DFT results

aminated (001) facet of monoclinic HfO₂ with bridge sites occupied by NH₂ at 3.8 groups/nm² and OH at 3.8 groups/nm², reaction Mo(CO)6 → MoC6O6* (in which its C bonds to the surface's O), 1.06 nm² surface unit cell, gas-phase pressure of 10 Pa | transition-state theory on rev-vdW-DF2//r2SCAN+rVV10 (remark: this method missed its lab check on sticking probabilities; the slab has a lower form; with estimated vibrations) | decadic logarithm of the rate coefficient in s⁻¹ for reaction out of the adsorbed state at 250 °C 5.8
bare TiN(100) slab, TiI4 adsorbed on a full inhibitor layer of aniline (bound by aniline → C6H6N* + ½ H2; 4.5 per nm²), less one molecule per cell,, 1.78 nm² surface unit cell, gas-phase pressure of 10 Pa | transition-state theory on rev-vdW-DF2//r2SCAN+rVV10 (remark: not checked against measurements; its electronic state is in doubt; with estimated vibrations) | log10 of the fractional coverage of physisorbed or chemisorbed intact molecules in equilibrium with the gas at 400 °C, not counting reactions -10.1
clean tungsten (110) surface, MoOCl4 adsorbed on a full inhibitor layer of butanethiol (bound by BuSH → C4H9S* + ½ H2; 6.1 per nm²), lateral cell area: 1.48 nm² | optB88-vdW//r2SCAN+rVV10 (remark: not checked against measurements; the adsorbed precursor is ionized, so this holds only at about one per cell) | molecular ΔE_ads (negative for binding) -1.75 eV
amorphous SiO₂ with 4.1×10¹⁴ OH/cm², reaction O-H* + Cu(dmap)2 → O-Cu(dmap)* + Hdmap (Cu(dmap)2 = bis(1-dimethylamino-2-propoxo)copper) at a full inhibitor layer of (dimethylamino)trimethylsilane (bound by SiMe3(NMe2) + H* → SiC3H9* + C2H7N; 2.8 per nm²), lateral cell area: 1.45 nm² | HSE06-D3(BJ)//r2SCAN+rVV10 (remark: not checked against measurements; one patch of a glass that a learned potential made; the slab has a lower form) | transition-state energy referenced to the reactants at infinite separation 1.20 eV | final-state energy with products adsorbed, relative to reactants at infinite separation 0.95 eV | ΔE, separated reactants → separated products 1.49 eV